DFT results

HfTa2Cu (P4/mmm) | DFT (PBEsol) | mean atomic volume: 17 Å^3/atom
2H-SiC (P63mc), +4.5% shear strain between [1-100] and [11-20] | DD-r2SCANH | calculated Eg (direct): 5.269 eV; vs lab value: unstrained SiC (3C, F-43m): smallest direct gap = 6.0 eV (298 K)
Ba1 Co2 Si2 (I4/mmm, #139) | DFT (PBEsol) (remark: without LO-TO splitting) | highest-frequency Γ mode without LO–TO splitting: 407 cm^-1
Al3 As3 In1 Sb1 (P3m1, #156), (10-10) in-plane biaxial strain of +1.5% | HSE06 hybrid DFT | calculated E_gap: 1.0 eV
BaGeSb (P-6m2) | HSE03 (remark: doubtful) | mean density of states in a window of roughly ±0.2 eV centred on EF: 0.376 states/eV per atom | average vF: 7.573 10⁵ m/s
Ac1 Br1 Ge1 Mg1 (R-3m, #166), at 1 GPa | r2SCAN+D3(BJ) | relative volume variation: -3.233 %
Al1 O8 Sc1 Ta2 (Imm2, #44) | r2SCAN+D3(BJ) | orientationally averaged effective hole mass (harmonic average): 1.995 m_0
Mo3 W4 (R-3m, #166) | r2SCAN+D3(BJ)+SOC | mean density of states in a window of roughly ±0.2 eV centred on EF: 0.451 states/eV per atom
Ba1 S3 Ti1 (R-3c, #167) | HSE06 hybrid DFT | density: 4.235 g/cm³ | average distance from each atom to its closest neighbor: 2.560 angstrom | unit-cell parameter a: 6.816 angstrom | cell length c: 16.45 angstrom | mean bond length at the Ti site for 6-fold coordination: 2.411 angstrom
Al2 Ga2 In1 N5 (R3m, #160) | PET-OMat-S (machine-learned potential) | Hill-averaged shear modulus GH: 95.45 GPa | Hill-averaged Young's modulus: 239.4 GPa | elastic constant C11: 307.0 GPa | elastic constant C12: 92.52 GPa | elastic constant C13: 73.86 GPa | elastic constant C33: 366.4 GPa
ordered Ga0.2Al0.8N (Immm, #71) | PET-OMat-S (machine-learned potential) | mean atomic volume: 9 Å^3/atom
Sr3Ca3CoCu2Al3 (Cm), at 1 GPa | r2SCAN meta-GGA (remark: without LO-TO splitting) | highest-frequency Γ mode without LO–TO splitting: 308 cm^-1
Mg3ZnO4 (R-3m), -0.5% uniaxial strain along [0001] | PET-OMat-S (machine-learned potential) | mean atomic volume: 10 Å^3/atom
S6 Te2 Ti1 W3 (P3m1, #156) | rVV10 | mean density of states in a window of roughly ±0.4 eV centred on EF: 0.194 states/eV per atom | Hill-averaged shear modulus GH: 29.59 GPa | Hill-averaged Young's modulus: 74.56 GPa | elastic constant C11: 177.2 GPa | elastic constant C12: 43.42 GPa | elastic constant C13: 13.09 GPa
Mo3 S1 Se4 Te1 (Cm, #8), (100) in-plane biaxial strain of -3.6% | DFT-LDA | strain energy per atom: 23.65 meV/atom | average in-plane stress (tensile positive): -5.708 GPa
Ba1 Cu2 Ge2 Sc1 (P-3m1, #164), at the lattice parameters of BaYCu2Ge2 | r2SCAN meta-GGA | average distance from each atom to its closest neighbor: 2.745 angstrom | mean bond length between the Sc site and its 12 nearest neighbours: 2.878 angstrom
Ag1 Pd6 Pt2 (Immm, #71) | HSE12s | calculated E_gap: 0.0 eV
Al4 La1 Nb2 (I4/mmm, #139) | DFT (PBEsol) | ΔHf: -0.4 eV/atom
As2 Mo1 (C2/m, #12), at 10 GPa | PET-OMAD-S (machine-learned potential) (remark: without LO-TO splitting) | highest-frequency Γ mode without LO–TO splitting: 336 cm^-1
YSc2AlN4 (R-3m) | r2SCAN+D3(BJ)-ATM | static dielectric constant: 42
Cd1 Cu2 S1 Se3 Si1 (Cm, #8) | DFT-LDA | highest Gamma-point phonon wavenumber of the calculated cell: 463.7 cm^-1
As2 Ga1 In3 Sb2 (Cm, #8) | SCAN+rVV10 | mean atomic volume: 30 Å^3/atom
C1 Ge1 Si2 (P3m1, #156), (0001) in-plane biaxial strain of +0.8% | r2SCAN meta-GGA | unit-cell parameter a: 3.479 angstrom | cell length c: 5.882 angstrom | density: 3.792 g/cm³ | average distance from each atom to its closest neighbor: 2.045 angstrom | shortest center-to-vertex distance in the C coordination polyhedron: 1.917 angstrom | longest C–neighbour distance in the first coordination sphere: 2.080 angstrom
In1 Na1 S1 Te1 (Cc, #9), at the lattice parameters of NaGaSTe | HSE06 hybrid DFT | calculated E_gap: 2.7 eV